Computed values

Compound; Space group; System; Theory; Remark; Result
substitutional hydrogen on an oxygen site, H_O, in amorphous indium gallium zinc oxide (In:Ga:Zn = 2:1:1); -; site-averaged value; r²SCAN; "a learned potential made the glass; not checked against measurements; leaves out levels buried in the valence band, so may be too shallow; some of its traps are shallow in r2SCAN, and may ionise in a larger cell"; occupied defect Kohn–Sham eigenvalue relative to the CBM, charge -1 -0.16 eV
the reaction Ru(tmm)(CO)3(g) + 5/2 HCHO(g) → Ru(s) + 2 C2H4(g) + 11/2 CO(g) + 3/2 H2(g); -; tmm: trimethylenemethane; r2SCAN+rVV10//rev-vdW-DF2; this method missed its lab check, putting depositions too far uphill; "ΔE_rxn (electronic) 4.05 eV; reaction Gibbs energy at 200 °C with all gaseous species at partial pressures of 1 bar -0.24 eV; reaction Gibbs energy at 300 °C with all gaseous species at partial pressures of 1 bar -1.03 eV; reaction Gibbs energy at 400 °C with all gaseous species at partial pressures of 1 bar -1.81 eV"
non-crystalline Ga-Zn oxide of metal composition Ga:Zn = 2:1; -; "Ga atom (bonded to 4 O; 3.39 Å from the defect) at an O vacancy holding one H (charge -1; as H on metal; the missing O was bonded to 3 Ga; nearest metals Ga at 1.4 Å, Ga at 1.6 Å, Ga at 2.2 Å, Ga at 3.4 Å and Zn at 3.4 Å)"; HSE06 on r2SCAN geometries; "such values missed their lab check; a learned potential made the glass; metals trap two of the electrons, and in HSE06 such forms are almost never as stable as charge +1"; ⁷¹Ga quadrupole coupling constant (C_Q) 20.1 MHz
the gas-phase dissociation SiF3(OMe)⁻ → SiF2(OMe) + F⁻; -; -; ωB97M-V//ωB97X-D3(BJ); "not checked against measurements; the ion is at best metastable"; reaction energy for dissociation at 0 K 2.95 eV
germanium triphosphide; R-3m, no. 166; r2SCAN-relaxed structure; LAK; -; average Fermi velocity 8.54 ×10⁵ m/s
non-crystalline Ga2O3; -; Ga atom (bonded to 5 O at 1.86 to 2.08 Å), defect-free quenched configuration #4; HSE06 on r2SCAN geometries; "such values missed their lab check; a learned potential made the glass"; ⁷¹Ga quadrupole coupling constant (C_Q) 7.1 MHz
periodic bulk crystal of ZnO; P63mc; etch reaction ZnO(s) + 2 HCOOH(g) → Zn(HCOO)2(g) + H2O(g); ωB97M-V//r2SCAN+rVV10; only r2SCAN+rVV10 has a lab check's verdict; ΔE_rxn per atom removed (overall reaction) 0.87 eV
amorphous Ti42C17N41 with one added B atom; -; largest-void insertion with ionic relaxation, mean of the per-site values; PBEsol on r2SCAN geometries; "not checked against measurements; a learned potential made the glass"; solution energy referenced to bulk B -0.39 eV